monoclinic LuNi₂O₄ (C2/m, no. 12) by PBE+U → net magnetic moment 0.44 μB per atom
white tin (Sn), [110] axis strained by -2.4%, remaining dimensions unchanged by PBEsol → density of states within about 0.2 eV of the Fermi level 0.454 states/eV per atom, mean Fermi velocity 13.18 10⁵ m/s, energy relative to the unstrained cell 4.984 meV/atom, uniaxial stress, positive in tension -2.567 GPa
InGa2P3 (P3m1), +1.5% biaxial strain in the (0001) plane, other dimensions held by GW (G0W0 from LDA) → calculated smallest direct gap 1.476 eV
CaMgAsI (Pmm2), +3% biaxial strain in the (001) plane, other dimensions held by PBEsol → mean distance to the nearest neighbour 2.778 Å, shortest distance from Ca to its first shell of neighbours 2.831 Å, longest distance from Ca to its first shell of neighbours 3.178 Å
cubic B₃InP₄ (P4̄3m, no. 215) by SCAN → calculated smallest direct gap 0.223 eV
tetragonal Co₄K₂O₇Zn₂ (P4₂/mnm, no. 136) by PBE+U → net magnetic moment 0.00 μB per atom
Ge8S2Se5Te (Pm), -2% uniaxial strain along [100] by LDA → hole mass (harmonic mean over directions) 0.484 m_e
ScInN2 (P3m1) by LDA → calculated band gap 1.06 eV
monoclinic Ba₂LaO₆Sb (C2/m, no. 12) by PW91 → mean electron effective mass 0.60 electron masses
rhombohedral AsAuBrSb (R3m, no. 160) by PET-MAD-S 1.6 (machine-learned potential) (remark: without LO-TO splitting) → highest zone-center phonon frequency 187 cm⁻¹
Ba3HfTi2O9 (P4/mmm), +6.75% shear strain between [100] and [001] by PBEsol → calculated smallest direct gap 1.652 eV
ZrO2 (P42/nmc), +1.2% biaxial strain in the (001) plane by HSE06@PBE → calculated band gap 5.81 eV [expt.: unstrained ZrO2 (tetragonal, P42/nmc): band gap 5.8 eV]
monoclinic CuPb₃Se₂Te₂ (Pm, no. 6) by r2SCAN → density 7.400 g/cm³, mean distance to the nearest neighbour 2.751 Å, lattice constant a 4.714 Å, lattice constant b 4.416 Å, lattice constant c 11.84 Å, β of the conventional cell 90.48 °
Mg2Mn2As (Fmm2) by PBE → largest spin moment on one atom 2.930 μB
tetragonal MoO₈Pb₂W (I4̄, no. 82), uniaxial strain ε = -3% along [110] by PBEsol → volume 14.6 Å³ per atom
10H-SZn, initial space group P63mc, form 1 by r2SCAN → lattice constant a 3.809 Å, lattice constant c 31.11 Å, density 4.139 g/cm³, mean distance to the nearest neighbour 2.332 Å, shortest distance from Zn to another atom 2.332 Å [expt.: a = 3.824, c = 31.2 Å (wurtzite 10H); SZn (phase not stated): density 4.08 g/cm³ (CVD material)]